DFT results

Compound & Symmetry & Case & Method & Result \\
\hline
ordered AlSb$_{0.5}$As$_{0.5}$ & I-42d & $\mathrm{V_{As}}$ & r²SCAN+rVV10 with HSE06 band edges & emission linewidth at 300 K for electron capture by the 0 charge state 0.29 eV \\
ordered In$_{0.875}$Ga$_{0.125}$P & F-43m & $\mathrm{Si_{Ga}}$, at the defect's most favorable μ limit & r²SCAN+rVV10 with HSE06 band edges & defect formation energy at mid-gap 0.08 eV \\